Simulation summary

crystal & system & functional & remark & peak position of the electron-impact ionization cross section [eV] \\
\hline
gaseous SnMe2(OH) & name: hydroxodimethyltin & binary-encounter-Bethe (BEB) theory on G0W0 levels//ωB97X-D3(BJ) & not checked against measurements & 70 \\
gaseous SiCl3(hfac) & name: trichloro(hexafluoroacetylacetonato)silane & binary-encounter-Bethe (BEB) theory on Hartree-Fock orbitals with an ωB97M-V threshold & not checked against measurements & 96 \\
gaseous GaMe3(py) & name: trimethyl(pyridine)gallium & binary-encounter-Bethe (BEB) theory on G0W0 levels//ωB97X-D3(BJ) & not checked against measurements & 73 \\
gaseous SiH3Me & name: methylsilane & binary-encounter-Bethe (BEB) theory on G0W0 levels//ωB97X-D3(BJ) & not checked against measurements & 65 \\
gaseous SiHI & name: iodosilylene & binary-encounter-Bethe (BEB) theory on G0W0 levels//ωB97X-D3(BJ) & not checked against measurements & 51 \\
gaseous AlH2(OiPr) & name: dihydrido(isopropoxo)aluminium & binary-encounter-Bethe (BEB) theory on G0W0 levels//ωB97X-D3(BJ) & not checked against measurements & 72 \\
gaseous GaMeBr2 & name: dibromo(methyl)gallium & binary-encounter-Bethe (BEB) theory on G0W0 levels//ωB97X-D3(BJ) & not checked against measurements & 66 \\
gaseous Sb(tBu)Cl2 & name: (tert-butyl)dichloroantimony & binary-encounter-Bethe (BEB) theory on Hartree-Fock orbitals with an ωB97M-V threshold & not checked against measurements & 70 \\
gaseous Br2 & name: bromine & binary-encounter-Bethe (BEB) theory on G0W0 levels//ωB97X-D3(BJ) & not checked against measurements & 61 \\
gaseous TeCl(SMe) & name: chloro(methanethiolato)tellurium & binary-encounter-Bethe (BEB) theory on G0W0 levels//ωB97X-D3(BJ) & not checked against measurements & 60 \\
gaseous SnH2(py) & name: dihydrido(pyridine)tin & binary-encounter-Bethe (BEB) theory on G0W0 levels//ωB97X-D3(BJ) & not checked against measurements & 64 \\
gaseous [AlMe2Cl]2 & name: chlorodimethylaluminium dimer & binary-encounter-Bethe (BEB) theory on G0W0 levels//ωB97X-D3(BJ) & not checked against measurements & 67 \\